Computed values

an independent-particle absorption spectrum (r2SCAN+rVV10, shifted to HSE06's gap) predicts that ordered GeTe<sub>0.25</sub>S<sub>0.75</sub> in P-1 (gap: HSE06, wavelength: 589, thickness: 500) has a computed offset of the absorption edge above E<sub>g</sub> of 0.13 eV, a RI at 589 nm of 4.59 and a birefringence at 589 nm of 0.516.

r2SCAN, with independent particles gives YOs2Si2 in I4/mmm (gap: HSE06) a film thickness required to reach an optical density of 3 at 193 nm of 51 nm, a thin-film refractive index (n) at λ = 193 nm of 2.23 and an imaginary refractive index k of the film at 193 nm of 2.06.

HSE06 gives BaLa<sub>2</sub>ZnO<sub>5</sub> in I4/mcm (temperature: 300) a κ<sub>L</sub>,c (300 K, BTE, HSE06) of 2.28 W/mK.

r2SCAN predicts that the (1 1 1) facet of ZrIrBi in F-43m (remark: may be polar) has a surface formation energy of 1.59 J m-2.

r2SCAN, for the best-conducting or the mean polarisation predicts that SnAsTe<sub>3</sub> in R3m (wavelength: 633, thickness: 10) (remark: above a zero of ε1 at 0.45 eV that is too damped to count) has a lowest plasmon energy (best-conducting or mean polarization) of 16.62 eV.

r2SCAN+rVV10 gives Cu<sub>3</sub>SiTe<sub>4</sub> in I-42m an energy width of the hyperbolic regime of 0.00 eV, a C* (CIE L*C*h) of 8, a L* of 57.9, a CIELAB red–green component of 3, a CIE b* of -7 and a minimum ħω_p over polarizations of 3.15 eV.

r2SCAN gives V<sub>2</sub>SnC MAX phase a V/N of 13.5 Å³ per atom.

Meep, on r2SCAN with the gap of HSE06 gives CaCoN in P42/mmc an image contrast of the mask's dense lines of 97.7 % and a mask's best-focus shift between two pitches of 7.2 nm.

r2SCAN gives Ag2HgSnSe2S2 in C2 a formation enthalpy of -0.30 eV per atom.

r2SCAN predicts that Ba<sub>2</sub>La<sub>3</sub>Ti<sub>3</sub>NbO<sub>15</sub> in P3c1 has a V/N of 13.2 Å³ per atom.

r2SCAN+rVV10 gives ScTe<sub>5</sub> in Cmcm a compression modulus of 24 GPa.

r2SCANh predicts that Mg<sub>3</sub>MnTe<sub>4</sub> in P-3m1 has a computed energy gap of 2.29 eV.

r2SCAN predicts that Li<sub>4</sub>Ti<sub>3</sub>Sn<sub>2</sub>O<sub>12</sub> in C2/c (temperature: 300) has a c-axis phonon thermal conductivity κ<sub>ph</sub> at room temperature (Boltzmann transport equation, r²SCAN meta-GGA) of 2.22 W/mK.

rev-vdW-DF2 predicts that Ta3WTe2S6 in Imm2 has a computed energy gap of 0.00 eV.

r2SCAN gives LiZnAsO<sub>4</sub> in Imma a formation enthalpy of -1.64 eV per atom.

r2SCAN gives Hf<sub>2</sub>MoIr in Fm-3m a V/N of 17.4 Å³ per atom.

derived from AMSET without the carriers' screening of phonons (r2SCAN's bands fitted to HSE06's, with spin-orbit coupling), and from the phonons' Boltzmann equation (r2SCAN) gives Mg4TiN4 in P-1 a peak p-type ZT at 900 K with the lattice thermal conductivity scaled from 300 K of 0.064.

r2SCAN with independent particles and HSE06's gap, at long wavelengths gives Ba<sub>2</sub>Bi<sub>2</sub>O<sub>2</sub>Te<sub>3</sub> in C2/m (gap: HSE06, wavelength: 1550, thickness: 500) an independent-particle refractive index in the long-wavelength limit of 3.26 and a long-wavelength birefringence in the independent-particle approximation of 1.259.

B3LYP predicts that ordered CdTe<sub>0.25</sub>Se<sub>0.75</sub> in P-43m (remark: without LO-TO splitting) has a maximum zone-center phonon frequency (no LO-TO splitting) of 160 cm^-1.

r2SCAN gives TiTaN<sub>2</sub> in P4/mmm a V/N of 10.1 Å³ per atom.

r2SCAN predicts that Mg<sub>2</sub>Ni<sub>5</sub>B<sub>4</sub> in C2/m has a magnetization M of 0.00 μ_B/atom.

r2SCAN gives V<sub>3</sub>B<sub>4</sub> in Immm an intrinsic (phonon-limited) resistivity along the easy transport direction at room temperature of 8.72 uOhm cm.

r2SCAN with the coupling to phonons gives TbOsB<sub>2</sub> in Pnma a γ (r2SCAN) of 5.28 mJ/(mol K²).

r2SCAN gives the (3 1 0) facet of ZnBe<sub>3</sub>Se<sub>4</sub> in P-43m a surface formation energy of 0.77 J m-2.